Calculated properties

We ran r2SCAN+SOC on hafnium monosilicide (space group Cmcm) (remark: doubtful) and found that its mean Fermi velocity is 5.070 10⁵ m/s.
We ran r²SCAN on RbSiH2 (space group C2) and found that its calculated smallest direct gap is 2.606 eV.
When Zn2C (space group P-3m1) is calculated with PET-MAD-S 1.6 (machine-learned potential) (remark: without LO-TO splitting), the highest zone-center phonon is 459 cm⁻¹.
When SrMg3S4 (space group P4/mmm) is calculated with LC-ωPBE, the calculated smallest direct gap is 8.461 eV.